Simulation summary

| crystal | space group | case | functional | remark | result |
|---|---|---|---|---|---|
| Al7N2As5 | Cm, no. 8 | Cd atom occupying an Al lattice site (site 4 of 4), substituted fraction x = 1/14 | PBEsol | doubtful: it relaxed to a cell whose proportions differ from the given one's by over 8% | theoretical energy of the lowest unoccupied state relative to the highest occupied state 0.000 eV |
| Ga3Co7 | C2/m, no. 12 | - | PBEsol | - | bulk modulus B0 206 GPa |
| pyrite-type PdN2 | - | F atom occupying a N lattice site, substituted fraction x = 1/32 | HSEsol | - | theoretical energy of the lowest unoccupied state relative to the highest occupied state 0.000 eV; total spin moment per cell 2 μB; largest local spin magnetic moment μ_spin 0.760 μB |
| Pt4Ni4Ga | - | (100) film, about 8 Å thick (on the ordered crystal's own axes) | LDA | - | workfunction 4.97 eV |